Calculations on AuSbV2O7 (C2) (+3% biaxial strain in the (001) plane, other dimensions held) with DFT (PBEsol) (remark: doubtful) yield an average electron effective mass of 2.04 m_e. With DFT (PBE), we obtain for K$_3$SbTe$_4$ (R3c, #161) an average electron effective mass of 0.46 m_e. With DFT (r2SCAN), we obtain for BaSrZr$_2$O$_6$ (Amm2, #38) an average electron effective mass of 0.54 m_e. With WC, we obtain for WO$_3$ (P4/nmm, #129) (remark: doubtful) an average electron effective mass of 0.24 m_e. As measured, WO3 (P21/c) has an electron mass of 0.9 m_e (298 K, approximate value). Calculations on WMoSe$_4$ (Pmma, #51) with GFN1-xTB (tight binding) (remark: doubtful: it relaxed to a cell whose proportions differ from the given one's by over 8%) yield an average electron effective mass of 0.76 m_e. Calculations on Cd$_3$ZnSeTe$_3$ (R3m, #160) (1.5 GPa) with DFT (r2SCAN) yield an average electron effective mass of 0.10 m_e. With DFT (r2SCAN), we obtain for LiNbS3 (R3c) (-4.5% biaxial strain in the (0001) plane, other dimensions held) an average electron effective mass of 0.65 m_e. Calculations on MgSc2Se4 (Fd-3m) (on the lattice of MgSc2S4) with DFT (PBEsol) yield an average electron effective mass of 0.41 m_e. Calculations on SnSiO$_4$ (P2, #3) ([100] axis strained uniaxially by +3%) with DFT (r2SCAN) yield an average electron effective mass of 0.47 m_e. With DFT (PBEsol), we obtain for Mg$_2$PBr (P$\bar{6}$m2, #187) ([1$\bar{1}$00]–[11$\bar{2}$0] shear strain: +1.5%) (remark: doubtful: differences from other cells or methods may come from unequal k-meshes, smearings or other settings) an average electron effective mass of 0.23 m_e. Calculations on a 2D form of ZrPtS$_2$Se$_2$ (under an in-plane biaxial strain of +0.8%) with DFT (PBEsol) (remark: doubtful: the k-points may have missed a band edge, or a crossing of bands) yield an average electron effective mass of 0.44 m_e. With DFT (PBEsol), we obtain for TiSi4C5 (R3m) (+2% biaxial strain in the (0001) plane, other dimensions held) an average electron effective mass of 0.89 m_e. Calculations on MgAl2SnO6 (R32) (at 4 GPa) with DFT (LDA) yield an average electron effective mass of 0.34 m_e. With DFT (LDA), we obtain for Ge$_3$Si$_3$N$_8$ (Pm, #6) an average electron effective mass of 0.44 m_e. With r²SCAN+SOC, we obtain for Pb$_2$SnTiO$_6$ (Fm$\bar{3}$m, #225) (-1.5% isotropic strain within the (001) plane) an average electron effective mass of 0.30 m_e. With WC, we obtain for HfSiC$_2$ (P3m1, #156) (-1.5% isotropic strain within the (0001) plane) (remark: doubtful) an average electron effective mass of 0.60 m_e. With RPBE, we obtain for a sheet of ZrNBr (+1% biaxial strain in its plane) an average electron effective mass of 0.59 m_e. Calculations on W$_2$Mo$_2$SSe$_7$ (P3m1, #156) (-2.4% isotropic strain within the (0001) plane) with PBE+D3(BJ) yield an average electron effective mass of 0.52 m_e. With DFT (LDA), we obtain for PbGe$_3$Se$_4$ (Pm, #6) (-1.5% isotropic strain within the (001) plane) (remark: doubtful: the gap is so narrow that the bands may be inverted) an average electron effective mass of 0.18 m_e. Calculations on tetragonal Sr$_2$NiMoO$_6$ ([100] axis strained uniaxially by +1%) with DFT (r2SCAN) yield an average electron effective mass of 1.23 m_e. With DFT (LDA), we obtain for ScTaO$_4$ (P2$_1$, #4) (+3% isotropic strain within the (100) plane) an average electron effective mass of 1.55 m_e. Calculations on W$_4$SSe$_7$ (Pm, #6) ([010]–[001] shear strain: +2.4%) with DFT (LDA) (remark: doubtful) yield an average electron effective mass of 0.44 m_e. With mBJ, we obtain for MgZn2Te3 (Imm2) (+3% biaxial strain in the (001) plane) an average electron effective mass of 0.19 m_e. With DFT (LDA), we obtain for YSc$_2$In$_2$N$_5$ (Imm2, #44) (-1% isotropic strain within the (001) plane) an average electron effective mass of 0.26 m_e. Calculations on Pb$_2$ZrSnO$_6$ (Cm, #8) with DFT (PBE) (remark: doubtful) yield an average electron effective mass of 0.47 m_e. Calculations on In$_2$GaAlO$_6$ (R3, #146) with DFT (PBE) yield an average electron effective mass of 0.21 m_e. Calculations on In$_2$ScAlN$_4$ (I$\bar{4}$, #82) (constrained to the In$_2$GaAlN$_4$ lattice) with LAK yield an average electron effective mass of 0.35 m_e. Calculations on Ba$_2$ZrSnO$_6$ (C2/m, #12) (constrained to the Pb$_2$ZrSnO$_6$ lattice) with DFT (PBEsol) yield an average electron effective mass of 0.40 m_e. With DFT (r2SCAN), we obtain for GaAlAs$_2$ (P3m1, #156) (+1.2% isotropic strain within the (0001) plane) an average electron effective mass of 0.15 m_e. With DFT (r2SCAN), we obtain for Al3AsSb2 (P3m1) an average electron effective mass of 0.13 m_e. With GLLB-SC, we obtain for Sr2SeSO2 (Cc) an average electron effective mass of 0.73 m_e. Calculations on InGa$_3$Al$_2$N$_6$ (Cm, #8) ([010] axis strained uniaxially by -1%) with DFT (r2SCAN) yield an average electron effective mass of 0.22 m_e.